PBEsol at r²SCAN's lattice gives the hydrogen-silver pair (H_i–Ag_Zn) in zincblende ZnS (charge 0, C3v symmetry) a H-S bond distance at the defect in the 64-site cell with one k-point of 1.394 Å.

r²SCAN predicts that the hydrogen-molybdenum pair (H_i–Mo_W) in 2H-WS2 [P6_3/mmc] (2H polytype, at the measured lattice, charge 0, Cs symmetry) has a bond length r(H–S) in the defect centre of 1.403 Å and a total spin moment m_spin of 1 μB.